First-principles data

(2×2)-O_hcp/Ru(0001) at θ_O = 0.25, C atom (bonded to 2 C and S) of intact adsorbed PhSH, coverage 0.99 per nm² by PBEsol ΔSCF on r2SCAN+rVV10 geometries (remark: its lab check passed, but had no case like this; at best metastable, as a reacted form is lower) => BE(C 1s) relative to the Fermi edge with single-line experimental calibration 284.78 eV
adsorbed layer of SiF on Si-terminated NbSi₂(101̄2), 1.53 nm² cell by RPBE//rev-vdW-DF2 (remark: not checked against measurements; the surface itself rearranges; at best metastable in rev-vdW-DF2) => adlayer energy of formation normalized per adsorbate, 11.7 adsorbates per nm², reference gases HF, SiH₄ and H₂ -0.76 eV, adlayer energy of formation normalized per adsorbate, 13.0 adsorbates per nm², reference gases HF, SiH₄ and H₂ -0.64 eV
gas-phase reaction Co(CO)4 → Co(CO)3 + CO by a collision-limit estimate on ωB97M(2)//PBE0-D3(BJ) (remark: not checked against measurements; far from the other functionals) => upper-limit estimate of log10(k∞ / s⁻¹) at T = 200 °C -3.7, upper-limit estimate of log10(k∞ / s⁻¹) at T = 300 °C 0.1, upper-limit estimate of log10(k∞ / s⁻¹) at T = 400 °C 2.7
gaseous RuF2(NH2), name: amidodifluororuthenium by B2GP-PLYP-D3(BJ)//ωB97X-D3(BJ) (remark: not checked against measurements; a ground state's spin is unsure; spin-contaminated) => vertical IE 9.34 eV, adiabatic IP 9.09 eV
mono-H-terminated Si(100)-(2×1) (one H bonded to each dimer atom), etch step (*Si)2(*SiH)SiH + HF(g) → (*Si)(*SiH)SiHF + *SiH (HF breaking the Si-Si back bond), 1.18 nm² cell by r2SCAN+rVV10 => r(Si-F) at the TS, bond formed 2.06 Å, r(Si-H) at the TS, bond formed 1.68 Å, fluorine-hydrogen distance in the transition-state geometry, for the bond that breaks 1.36 Å, r‡(Si-Si), bond cleaved in the reaction 2.69 Å, lower limit of the imaginary vibrational frequency at the transition state 792 cm^-1
bare (0001)-oriented cobalt surface, C atom (in C4H9S; bonded to 2 H, C and S) of reacted BuSH (split into C4H9S (on Co) and H (on Co)), coverage 1.19 per nm² by r2SCAN ΔSCF on r2SCAN+rVV10 geometries (remark: not checked against measurements; other products may be lower) => core-level C 1s binding-energy shift (relative to C bonded to 2 H, C and S in gaseous BuSH, after adding the adsorbate-free surface's work function) -1.58 eV, initial-state part of the C 1s shift (relative to C bonded to 2 H, C and S in gaseous BuSH, after adding the adsorbate-free surface's work function) 1.21 eV, final-state (screening) part of the C 1s shift (relative to C bonded to 2 H, C and S in gaseous BuSH, after adding the adsorbate-free surface's work function) -2.79 eV
Ta2Si (I4/mcm) by PBEsol (remark: not checked against measurements) => electron-phonon coupling constant λ 0.353, transport electron-phonon coupling constant λtr along a 0.370, transport EPC constant λtr (c axis) 0.376, ω_log 14.9 meV
amorphous Ga-Zn oxide (Ga:Zn = 1:1), O atom (bonded to 2 Ga and 1 Zn at 1.86 to 1.98 Å), defect-free, quenched sample 1 by r2SCAN (remark: such values missed their lab check; a learned potential made the glass) => C_Q(¹⁷O) 5.07 MHz, EFG tensor asymmetry 0.55